1. an adlayer of atomic N on Si-terminated NiSi2(111), 1.15 nm² cell: rev-vdW-DF2 (remark: the surface itself rearranges; at best metastable in rev-vdW-DF2; lies above a mixture of thinner and denser layers in rev-vdW-DF2; may be far too high, as forms that rebuild the surface were set aside) work function at an adsorbate density of 5.2 nm⁻² 5.25 eV, layer-averaged Bader charge of the adsorbates at a surface density of 5.2 nm⁻² -1.95 e
2. RhSi [P213], free-standing 0.81 nm thick (111) film, 12 atomic layers, unlike faces with the top one Rh-terminated and cut 0.81 Å above the next Si layer: PBEsol on rescaled r2SCAN geometries (remark: this method missed its lab check on elements' work functions) mean work function φ (upper and lower surfaces) 4.90 eV
3. Al [Fm$\bar{3}$m], unsupported 3.91-nm-thick nanosheet with (111) faces, made, 17 ML thick: RPBE on rescaled r2SCAN geometries (remark: this method missed its lab check on elements' work functions) work function 3.98 eV
4. an adlayer of NH2 on Rh(111), 1.01 nm² cell: rev-vdW-DF2 work function at an adsorbate density of 1.0 nm⁻² 4.94 eV, layer-averaged Bader charge of the adsorbates at a surface density of 1.0 nm⁻² -0.22 e, work function at an adsorbate density of 4.0 nm⁻² 3.71 eV, layer-averaged Bader charge of the adsorbates at a surface density of 4.0 nm⁻² -0.26 e, work function at an adsorbate density of 6.0 nm⁻² 3.21 eV, layer-averaged Bader charge of the adsorbates at a surface density of 6.0 nm⁻² -0.30 e
5. Al adatom layer on Al/Sc-terminated Al$_{3}$Sc(111), slab cell with a surface area of 1.16 nm²: rev-vdW-DF2 work function at an adsorbate density of 0.9 nm⁻² 4.37 eV, layer-averaged Bader charge of the adsorbates at a surface density of 0.9 nm⁻² 0.05 e, work function at an adsorbate density of 13.8 nm⁻² 4.29 eV, layer-averaged Bader charge of the adsorbates at a surface density of 13.8 nm⁻² -0.06 e, work function at an adsorbate density of 16.4 nm⁻² 4.20 eV
6. atomic N adlayer on Cu(111), slab cell with a surface area of 0.9 nm²: rev-vdW-DF2 work function at an adsorbate density of 1.1 nm⁻² 5.25 eV, layer-averaged Bader charge of the adsorbates at a surface density of 1.1 nm⁻² -0.90 e
7. pseudomorphic Ti film on Pd(100), film thickness of 2 monolayers: r2SCAN+rVV10 (remark: the slab's magnetism may be an artefact) work function 4.25 eV, shortest adlayer–Pd(substrate) interatomic distance, first adlayer 2.72 Å, magnitude of the topmost atomic layer's Hirshfeld magnetic moment per atom (spin only) 0.97 Bohr magnetons, d-band center of the top layer relative to the Fermi level 1.41 eV
8. bare NiAl(110), inhibitor layer of aniline (bound by aniline → C6H6N* + ½ H2), 0.92 nm² cell, 1.1 molecules per nm²: r2SCAN+rVV10 work function 4.16 eV
9. Nb [Im$\bar{3}$m], unsupported 2.99-nm-thick nanosheet with (100) faces, made, 18 ML thick: DFT (r2SCAN) (remark: this method missed its lab check on elements' work functions) work function 3.49 eV
10. Co [Fm-3m], free-standing 0.69 nm thick (100) film, 4 atomic layers: r2SCAN on rescaled PBEsol geometries (remark: this method missed its lab check on elements' work functions) work function 4.32 eV
11. Mo(100) + 10.1 Cl/nm² (adsorbed on the bare surface), 0.79 nm² slab cell: r2SCAN+rVV10 (remark: r2SCAN+rVV10's magnetism here may be an artefact; this method missed its lab check on level shifts) work function 5.23 eV, work function change relative to the unmodified surface 1.08 eV
12. OH on Ir(111), slab cell with a surface area of 1.03 nm²: rev-vdW-DF2 (remark: a forced packing, past saturation) work function at an adsorbate density of 16.5 nm⁻² 5.92 eV, layer-averaged Bader charge of the adsorbates at a surface density of 16.5 nm⁻² -0.34 e
13. Ru [P6$_{3}$/mmc], free-standing [2$\bar{1}$$\bar{1}$0] NW (diameter 0.44 nm), 3 atoms per unit cell: DFT (r2SCAN) (remark: this method missed its lab check on elements' work functions; magnetic here, unlike the bulk, perhaps spuriously) work function 4.33 eV
14. Si-terminated (021) surface of C49-TiSi$_{2}$ (indexed with a < c < b) with a layer of adsorbed F atoms, slab cell with a surface area of 1.36 nm²: rev-vdW-DF2 (remark: the surface itself rearranges; may be far too high, as forms that rebuild the surface were set aside) work function at an adsorbate density of 13.3 nm⁻² 5.95 eV, layer-averaged Bader charge of the adsorbates at a surface density of 13.3 nm⁻² -0.84 e, work function at an adsorbate density of 18.4 nm⁻² 6.48 eV, layer-averaged Bader charge of the adsorbates at a surface density of 18.4 nm⁻² -0.84 e
15. clean RuAl(110) surface after uptake of 16.0 N atoms/nm², 1.00 nm² slab cell: r2SCAN+rVV10 (remark: a rebuilt layer, which a real surface needn't reach; r2SCAN+rVV10's magnetism here may be an artefact; this method missed its lab check on level shifts) work function 3.60 eV, work function change relative to the unmodified surface -1.23 eV
16. IrAl [Pm$\bar{3}$m], unsupported 1.82-nm-thick nanosheet with (111) faces, made, 21-atomic-layer slab with two Al-terminated surfaces: RPBE on rescaled r2SCAN geometries (remark: this method missed its lab check on elements' work functions) work function 4.59 eV